Simulation summary

PBEsol predicts that neutral interstitial Ca in BaCaGa in No. 129 (24-atom simulation cell) has a D(E) averaged from about 0.4 eV below to about 0.4 eV above E$_F$ of 1.005 states/eV per atom.
TASK gives a neutral Se antisite on the Br site in a sheet of PtSe$_2$Br$_2$ (20-atom simulation cell) a total magnetic moment per cell of 1 μB and a maximum local spin moment of 0.570 μB.
r2SCAN gives a Sr substitutional in molybdenum in No. 229 (6.25% Sr doping) a cell parameter a of 3.187 Å, a mean distance between the dopant and its 8 nearest neighbours of 2.827 Å and a relative change in volume per atom of 3.387 %.
HSE03 gives a neutral Ga antisite on the In site (site 1 of 2) in In$_2$Ga$_2$Al$_3$Sb$_7$ in No. 1 (28-atom simulation cell) a calculated largest gap near E$_F$ of 0.916 eV and a calculated energy separation between the highest filled and lowest empty states of 0.916 eV.
PBEsol predicts that AgF3 in Pnma has a formation energy of -1.02 eV per atom.
r²SCAN+rVV10 predicts that a sheet of WSnS4 in Cm (3 layers) has a mean nearest-neighbor separation of 2.440 Å, a vertical distance between the top and bottom atoms of 15.13 Å and an average spacing between adjacent layers of 5.986 Å.
LDA gives RbGeVCl$_6$(11-20) surface in No. 149 (13.0 Å thick film) a magnetic moment per atom of 0.22 μB per atom.
r2SCAN gives TaRh$_5$Ga$_4$(110) surface in No. 123 (6.2 Å thick film) (remark: doubtful) a D(E) averaged from about 0.2 eV below to about 0.2 eV above E$_F$ of 0.627 states/eV per atom.